DFT results

trigonal K3H2Br in P-3m1 by r²SCAN => lowest zone-centre optic mode frequency (negative when imaginary) 60.40 1/cm, mean electronic dielectric constant ε∞ 2.547, polarization-averaged long-wavelength refractive index 1.596, Δn (ne − no) 0.001